DFT results

Task: estimate the r2SCAN+rVV10 result for SiMe3(NMe2) adsorbed on α-cristobalite SiO2(101) with 4.9 Si-H per nm² (non-dissociative adsorption, θ = 0.61 nm⁻²).
Answer: shortest nonbonded distance from N of the adsorbed species to Si of the substrate surface 3.42 Å

Q: What does harmonic transition-state theory on optB88-vdW//rev-vdW-DF2 give for the decomposition of surface-bound SiHCl₃ to surface-bound SiCl₃ and H on Si-terminated MnP-type RhSi(011) (b < a < c) bearing a F precoverage of 10.1 per nm² (1.58 nm² of surface per periodic cell) (remark: the same calculation in rev-vdW-DF2 missed its lab check on clean surfaces' barriers; the surface itself rearranges; the layer rearranges into a lower form than its reference; the layer has a lower arrangement that the search missed; counts from the reactant's rearranged layer; the top may be too high, as its layer is in a higher form than the reactant's; may include a further rebuilding of the surface; may be too fast, as any rise to the separated fragments isn't counted)?
A: The log10 of the rate constant of the forward reaction in s⁻¹ at 200 °C is 3.8, the log10 of the rate constant of the forward reaction in s⁻¹ at 300 °C is 5.2 and the log10 of the rate constant of the forward reaction in s⁻¹ at 400 °C is 6.2.

Task: estimate the HSE06 result for interstitial O near the interfaces of SiO₂ on 4H-SiC(0001) and (000-1) (SiO₂/4H-SiC interface 1 (Si face, (0001)), 0.3 Å into the 4H-SiC, bonded to 1 C and 1 Si for q = 0, to 2 Si for q = -2) (remark: one site in one model; the defect moves or rebonds away from this site; its depth differs with its charge; this method missed its lab check).
Answer: (0/-2) charge transition level above the VBM of 4H-SiC 2.39 eV, E_CBM − ε(0/-2) in 4H-SiC 0.75 eV, E(0/-2) − E_V, with E_V of amorphous SiO₂ 4.57 eV and E_c − E(0/-2), amorphous SiO₂ 2.90 eV

Q: What does r2SCAN on r2SCAN+rVV10 geometries give for a surface C atom (bonded to H and 3 Si; level with the adsorbate-free surface's top heavy atom) beside reacted HBr (split into Br (on Si) and H (on C)) on clean 4H-SiC (112̄0) (surface coverage 0.93 nm⁻²) (remark: other products may be lower)?
A: The ground-state QTAIM charge of C is -2.16 e and the final-state Bader charge of C, including the core-hole charge is -2.08 e.

Task: estimate the HSE06 ΔSCF on r2SCAN+rVV10 geometries result for a C atom (in a molecule with no bond to the surface; bonded to H and 2 C; one of 5 alike) of intact adsorbed SiPh(OMe)3 on hydroxylated α-Al2O3(0001), with 15.3 bridging OH per nm² (coverage 0.73 per nm²) (remark: its lab check passed, but had no case like this).
Answer: C 1s core-level binding energy (CLBE, from the surface's pre-adsorption vacuum level, aligned to one measured peak) 289.79 eV

Task: estimate the r2SCAN+rVV10 on rescaled rev-vdW-DF2 geometries result for Ga_Si in ScSi(010) (Sc-terminated, site depth 2.1 Å) (setting with b > a > c) (remark: the same calculation in rev-vdW-DF2 missed its lab check on pure metals; run without spin, though it may be magnetic).
Answer: ΔE for host + GaH₃(g) → host with Ga in place of one Si + 3/2 H₂(g) + Si(s) -1.33 eV and solute segregation energy (zero at the corresponding site 5.4 Å deep, negative where this site is more stable) -0.10 eV

Task: estimate the PBE0-D3(BJ)//ωB97X-D3(BJ) result for the reactant complex of the gas-phase reaction Hf(CH3O)3Cp + SiH(OSiH3)3 → HfH(CH3O)2Cp + Si(OCH3)(OSiH3)3 (singlet; second reactant: a molecular model of a hydride; surface modeled: silica) (remark: not checked against measurements).
Answer: relative enthalpy ΔH at 298 K (isolated reactants taken as zero) -57.5 kJ/mol

Task: estimate the HSE06 result for the Bi_Zn defect in indium gallium zinc oxide (ZnInGaO₄) (R3m, no. 160) (each chemical potential set to the energy per atom of the pure element) (remark: not checked against measurements).
Answer: charge-state +1 formation energy (E_F at the VB maximum) -0.07 eV